Computed values

formula  symmetry  system  method  result
La₃PSe₂  Immm  (001) facet, 12.8 Å film  HSE06  work function 2.39 eV
Sc₃Sb₂Te  -  (010)-oriented film, about 12 Å thick ({110} on the underlying cubic axes), with Bi for the outermost Sb  HSE03  average DOS within approximately ±0.2 eV of the Fermi level 0.542 states/eV per atom
Sc₃Au₃Zn₂Sn  Amm2  -  optB88-vdW  average DOS within approximately ±0.4 eV of the Fermi level 0.482 states/eV per atom
K₂ZrCl₄Br₂  I4/m  -  HSE06  theoretical band-gap energy 4.60 eV